r²SCAN+rVV10 gives the reaction WF6 → WF5* + F* at a full inhibitor layer of acetic acid (bound by AcOH + NH2* → C2H3O2* + NH3; 4.3 per nm²), less one molecule per cell, on a-Si3N4 slab terminated by NH2 (4.3 nm⁻²) and NH (4.3 nm⁻²) (1.16 nm² surface unit cell) (remark: one patch of a glass that a learned potential made; the slab has a lower form) a W–N distance of the forming or breaking bond in the activated complex of 2.02 Å, a F–Si distance of the forming or breaking bond in the activated complex of 1.83 Å, a W–F distance of the forming or breaking bond in the activated complex of 2.17 Å and a N–Si distance of the forming or breaking bond in the activated complex of 2.16 Å.